| Crystal | Symmetry | Theory | Remark | Result |
|---|---|---|---|---|
| TaNbWMn | Imm2 | r²SCAN-L | - | density of states within about 0.4 eV of the Fermi energy 0.656 states/eV per atom |
| Nb3V2Zn | Cmmm | HSE03 | doubtful: it relaxed to a cell whose proportions differ from the given one's by over 8% | density of states within about 0.4 eV of the Fermi energy 0.848 states/eV per atom; maximum zone-centre vibrational frequency of the computational cell 274.3 cm-1; enthalpy of mixing ΔH_mix from the Cmmm end members V5Zn and Nb5Zn 22.79 meV atom⁻¹ |
| TaSi2C3 | P6_3mc | MS-PBEl | - | density of states within about 0.4 eV of the Fermi energy 0.277 states/eV per atom |
| MoFe3Si2 | P4/mmm | MS-B86bl | - | density of states within about 0.4 eV of the Fermi energy 0.484 states/eV per atom |